Simulation summary

We ran hybrid DFT (HSE06) on AgGaSSe (Pc) (P1 order with 50% unlike pairs) (remark: doubtful: it includes the strain energy of another functional's geometry) and found that its energy relative to the I212121 order is 3.619 meV/atom.

When BeSiCO (Pmm2) is calculated with DFT (r2SCAN) (remark: doubtful: it includes the strain energy of another functional's geometry), the energy relative to the I212121 order is 17.77 meV/atom.

When SnSSe (Pc) is calculated with MS2 (remark: doubtful: it includes the strain energy of another functional's geometry), the energy relative to the I212121 order is 0.945 meV/atom.

When GeSSe (Cc) is calculated with HSE06+D3(BJ) (remark: doubtful: it includes the strain energy of another functional's geometry), the energy relative to the I212121 order is -0.684 meV/atom.

We ran DFT-LDA on Cd2SSe (P-4m2) (P-4m2 order with 33% unlike pairs) and found that its energy relative to the I212121 order is 0.926 meV/atom.

We ran MACE-MPA-0 (machine-learned potential) on InGaPAs (Pc) (P1 order with 50% unlike pairs) and found that its energy relative to the I212121 order is -2.880 meV/atom.